First-principles data

[r2SCAN ΔSCF on r2SCAN+rVV10 geometries] hydroxylated hexagonal La2O3(0001) (10.0 OH/nm²), N atom (in C7H12NOZr; bonded to 2 C and Zr; accepting an H bond from O) of the adsorbed product of the step O-Zr(C5H5)(NMe2)2* + H2O → O-Zr(C5H5)(NMe2)(OH)* + HNMe2 (earlier: ZrCp(NMe2)3 binds at O-H and loses NMe2 as HNMe2), adsorbate coverage of 0.83 per nm² (remark: not checked against measurements; one of several forms of this termination; the surface is metastable, as it has a lower form; the product may have lower forms): initial-state part of the N 1s shift (relative to N bonded to 2 C and Zr in gaseous ZrCp(NMe2)3, a mean over 3 such atoms) = -1.18 eV
[r2SCAN ΔSCF on r2SCAN+rVV10 geometries] TiN(111), with a full layer of NH in the places of the next N, N atom (in NH3, which has no bond to the surface; bonded to 3 H; accepting an H bond from N, donating an H bond to N) of reacted NH2 (turned into NH3 (with H from the slab, with no bond to the surface)), coverage 1.08 per nm² (remark: not checked against measurements; an idealized termination; other products may be lower): initial-state part of the N 1s shift (relative to N bonded to 3 H in gaseous NH3, after adding the adsorbate-free surface's work function) = -0.81 eV
[r2SCAN ΔSCF on r2SCAN+rVV10 geometries] Ru(0001) surface with a monolayer of hydrogen adsorbed at fcc hollow sites, N atom (in C10H31N5Ta, which has no bond to the surface; bonded to 2 C and Ta; N-C 1.44 to 1.45 Å, N-Ta 2.02 Å) of reacted Ta(NMe2)5 (turned into C10H31N5Ta (with H from the slab, with no bond to the surface)), adsorbate coverage of 0.99 per nm² (remark: not checked against measurements; other products may be lower): initial-state part of the N 1s shift (relative to N bonded to 2 C and Ta in gaseous Ta(NMe2)5, a mean over 5 such atoms, after adding the adsorbate-free surface's work function) = 2.80 eV